## orthorhombic SnCd2S3 (Immm, no. 71)
SevenNet-l3i5 (machine-learned potential) results
volume: 22.1 A^3/atom

## orthorhombic SnHgCu2Te4 (Aem2, no. 39)
SevenNet-l3i5 (machine-learned potential) results
v_t (polycrystal): 1.477 km/s
Debye temperature from elastic constants: 157.2 K

## ZrRu2Sn (Fm-3m)
r2SCAN+SOC results
density of states N(E) averaged over approximately E_F ± 0.2 eV: 0.094 states/eV per atom

## PtF4 (I41md), -0.75% uniaxial strain along [110]
BEEF-vdW results
remark: doubtful: the cells may differ in a second way, such as a distortion that only some of them made, so their differences needn't come from the stated change
electron band mass: 4.36 m0

## Al4BP5 (R3m)
vdW-DF2 results
volume: 19.8 A^3/atom

## Ca2CuF8 (C2/m)
AM05 results
highest spin magnetic moment among all atomic sites: 0.000 μB

## tetragonal Ni3FeCo2 (P4/mmm, no. 123)
mBEEF results
net magnetization: 1.43 μB/atom

## tetragonal ordered Mg0.5Cd0.5Te (P-4m2, no. 115)
r²SCAN results
calculated VBM–CBM gap: 1.95 eV

## orthorhombic AgCa4GeN2 (Amm2, no. 38)
HSE results
density of states N(E) averaged over approximately E_F ± 0.2 eV: 0.085 states/eV per atom

## InBr (Cmcm)
LDA results
lowest zone-centre optic mode frequency (negative when imaginary): 24.23 cm^-1

## orthorhombic Mn3SrO4 (Cmmm, no. 65)
WC results
net magnetization: 1.40 μB/atom

## Nb3Ir3Ge2Si (P-62m)
r2SCAN-L results
remark: doubtful: it includes the strain energy of another functional's geometry
formation enthalpy: -0.53 eV atom⁻¹